rock salt MgO, zirconium atom occupying a magnesium lattice site (Zr(Mg)), charge +1, spin 1/2, about D4h symmetry, nucleus: Mg with 6 O at 2.07 to 2.14 Å, 3.02 Å from the atom with the most spin, mean of 4 alike
functional: DD-PBE0 on HSE06 geometries
e²qQ/h for ²⁵Mg: 1.36 MHz
spin-up minus spin-down electron count in the atom's Voronoi cell: 0.008 electrons